Computed values

Calculations on the gas-phase reaction TeCl(NEt2) → TeCl + NEt2 with PBE0-D3(BJ) yield a d(Te-N) to the leaving ligand in the reactant of 1.965 Å, a total Wiberg-Mayer bond order to the leaving ligand of 1.03, a k_rel (relaxed force constant) of the bond undergoing dissociation of 317 N/m, a Bader fragment charge of the leaving ligand before dissociation of -0.36 e and a De (frozen fragment geometries) of 240 kJ/mol.